{"compound": "Br9 Cs3 Sc2", "space_group": "P6₃/mmc", "method": "r²SCAN+rVV10", "energy above hull [meV/atom]": 0.0, "cohesive energy [eV/atom]": 3.80, "density [g/cm³]": 4.20}
{"compound": "Ca1 Pt2 Sb1 Sn1", "space_group": "P2₁/m", "method": "r2SCAN", "absorption of a small sphere in water (400 to 700 nm) [μm²/μm³]": 26, "absorption of a small sphere in water (700 to 1350 nm) [μm²/μm³]": 6.3}
{"compound": "Ge1 Ni5", "space_group": "Cmme", "method": "r2SCAN", "electrons per atom (filled shells, Ni 3d)": 8.9, "band centre from the Fermi level (filled shells, Ni 3d) [eV]": -2.13, "electrons per atom (filled shells, Ge 4s)": 1.5, "band centre from the Fermi level (filled shells, Ge 4s) [eV]": -10.12, "electrons per atom (filled shells, Ge 4p)": 3.2, "band centre from the Fermi level (filled shells, Ge 4p) [eV]": -4.97}
{"compound": "In1 Mg2 Ni2", "space_group": "C2/c", "method": "r2SCAN", "wavelength (dip in reflectance) [nm]": 480, "reflectance (dip in reflectance) [%]": 54}
{"compound": "H2 Ni1 O2", "space_group": "Cm", "method": "r²SCAN+U", "nearest neighbours (O–H) [Å]": 0.96, "nearest neighbours (Ni–O) [Å]": 2.03}
{"compound": "Al1 Co1 Fe1 Nb1", "space_group": "F4̄3m", "method": "r2SCAN", "absorption of a small sphere in water (400 to 700 nm) [μm²/μm³]": 8.1, "absorption of a small sphere in water (700 to 1350 nm) [μm²/μm³]": 4.0}
{"compound": "Cs5HI4", "space_group": "I4", "method": "r²SCAN+rVV10", "electron mass (in the ab plane) [m_e]": 0.98, "electron mass (along c) [m_e]": 0.65}
{"compound": "Cr1 Mg1 O8 P2 Sr1", "space_group": "P1̄", "method": "r²SCAN+U", "elastic constant (C11) [GPa]": 160, "elastic constant (C12) [GPa]": 63.8, "elastic constant (C13) [GPa]": 53.8, "elastic constant (C22) [GPa]": 166, "elastic constant (C23) [GPa]": 67.4, "elastic constant (C33) [GPa]": 152}